First-principles data

When an O atom (bonded to 2 In and 1 Zn; 3.51 Å from the defect) at an O vacancy holding one H (charge +1; as H on metal; the missing O was bonded to 1 In, 1 Ga and 1 Zn; nearest metals Ga at 1.5 Å, Zn at 2.4 Å, In at 3.3 Å, Zn at 3.4 Å and Zn at 3.4 Å) in a-InGaZnO4 at a low density of 5.24 g/cm³ is calculated with r²SCAN (remark: such values missed their lab check; a learned potential made the glass), the quadrupole coupling C_Q of ¹⁷O is 3.69 MHz and the field-gradient asymmetry η is 0.60.

We ran LAK on r2SCAN geometries on an O atom (neighbours In at 2.14 Å (which has 5 O), In at 2.18 Å (6 O), In at 2.29 Å (4 O), In at 2.34 Å (6 O); 2.76 Å from the defect) at an O vacancy (charge 0; the missing O was bonded to 3 In; nearest metals In at 1.7 Å, In at 2.0 Å, In at 2.1 Å, In at 3.7 Å and In at 3.7 Å) in amorphous In-Ga-O with In:Ga = 3:1 (remark: such values missed their lab check; a learned potential made the glass; the structure isn't a minimum in HSE06; it may ionize in a larger cell; the sign means little, as η is near 1) and found that its quadrupole coupling C_Q of ¹⁷O is -1.41 MHz and its field-gradient asymmetry η is 0.79.

We ran LAK on r2SCAN geometries on an O atom (bonded to 1 In, 2 Ga and 1 Zn; 2.89 Å from the defect) at an O vacancy (charge 0; the missing O was bonded to 1 Ga and 2 Zn; nearest metals Zn at 1.6 Å, Ga at 1.6 Å, Zn at 2.2 Å, Zn at 2.6 Å and Ga at 3.3 Å) in amorphous indium gallium zinc oxide with an atomic ratio of In:Ga:Zn = 1:3:6 (remark: such values missed their lab check; a learned potential made the glass) and found that its quadrupole coupling C_Q of ¹⁷O is 3.56 MHz.

When an O atom (bonded to 3 Ga; 3.09 Å from the defect) at interstitial H (charge +1; as a hydroxyl; nearest metals Ga at 2.3 Å, Zn at 2.4 Å, Ga at 3.3 Å, Zn at 3.3 Å and Zn at 3.4 Å) in amorphous In-Ga-Zn oxide (In:Ga:Zn = 1:3:2) is calculated with HSE06 on r2SCAN geometries (remark: such values missed their lab check; a learned potential made the glass), the quadrupole coupling C_Q of ¹⁷O is 5.95 MHz.

We ran LAK on r2SCAN geometries on an O atom (bonded to 2 In and 1 Ga at 1.93 to 2.13 Å) in amorphous In-Ga-O with In:Ga = 1:1 (defect-free, quenched sample 3) (remark: such values missed their lab check; a learned potential made the glass) and found that its quadrupole coupling C_Q of ¹⁷O is 5.13 MHz.

When an O atom (neighbours Ga at 1.92 Å (which has 4 O), Zn at 1.94 Å (4 O), Zn at 1.99 Å (4 O), Zn at 2.06 Å (4 O); 2.96 Å from the defect) at interstitial H (charge -1; as H on metal; nearest metals Zn at 1.7 Å, In at 2.0 Å, Zn at 2.4 Å, Zn at 3.1 Å and Ga at 3.3 Å) in amorphous indium gallium zinc oxide with an atomic ratio of In:Ga:Zn = 1:1:4 is calculated with r²SCAN (remark: such values missed their lab check; a learned potential made the glass; usually not the lowest form at this charge), the quadrupole coupling C_Q of ¹⁷O is 0.94 MHz and the field-gradient asymmetry η is 0.73.

When an O atom (bonded to 1 In, 1 Ga and 1 Zn at 1.79 to 2.11 Å) in amorphous In-Ga-Zn oxide (In:Ga:Zn = 1:2:1) (defect-free, quenched sample 4) is calculated with r2SCAN with semicore states (remark: such values missed their lab check; a learned potential made the glass), the quadrupole coupling C_Q of ¹⁷O is 4.82 MHz.

When an O atom (bonded to 1 In and 2 Ga; 2.72 Å from the defect) at an O vacancy (charge 0; the missing O was bonded to 2 In and 1 Ga; nearest metals In at 1.6 Å, In at 1.8 Å, In at 2.7 Å, Ga at 2.8 Å and Ga at 3.4 Å) in amorphous indium gallium zinc oxide with an atomic ratio of In:Ga:Zn = 2:1:1 is calculated with HSE06 on r2SCAN geometries (remark: such values missed their lab check; a learned potential made the glass), the quadrupole coupling C_Q of ¹⁷O is 4.93 MHz.

We ran r²SCAN on an O atom (bonded to 4 In; 3.12 Å from the defect) at interstitial H (charge -1; as a hydroxyl; nearest metals In at 2.6 Å, In at 2.7 Å, In at 2.8 Å, In at 2.9 Å and In at 2.9 Å) in amorphous In2O3 (remark: such values missed their lab check; a learned potential made the glass; it may ionize in a larger cell; metals trap two of the electrons, and in HSE06 such forms are almost never as stable as charge +1; includes a lasting rearrangement of the glass) and found that its quadrupole coupling C_Q of ¹⁷O is 2.25 MHz and its field-gradient asymmetry η is 0.43.